First-principles data

| crystal | space group | system | theory | result | expt. |
|---|---|---|---|---|---|
| YTaGe | P4/nmm | - | DFT (r2SCAN) | unit-cell parameter a 4.030 Å; lattice constant c 7.785 Å; D_calc 8.998 g/cm^3; average distance from each atom to its closest neighbor 2.841 Å | - |
| ordered In0.6Ga0.4As0.6Sb0.4 | Imm2, No. 44 | +3% uniaxial strain along [010] | DFT (r2SCAN) | unit-cell parameter a 4.321 Å; b 4.469 Å; lattice constant c 30.09 Å; D_calc 5.443 g/cm^3; average distance from each atom to its closest neighbor 2.626 Å; shortest bond length from Ga to its first coordination sphere 2.526 Å | - |
| Mg2SnO4 | Cmc2_1, No. 36 | - | hybrid DFT (HSE06) | unit-cell parameter a 3.000 Å; b 9.905 Å; lattice constant c 10.04 Å; D_calc 5.151 g/cm^3; average distance from each atom to its closest neighbor 2.050 Å | Mg2SnO4 (Fd-3m): density 4.74 g/cm³ |
| Ti2VTe4 | P-1, No. 2 | - | DFT (PBEsol) | unit-cell parameter a 3.700 Å; b 6.802 Å; lattice constant c 7.323 Å; D_calc 6.884 g/cm^3; average distance from each atom to its closest neighbor 2.700 Å | - |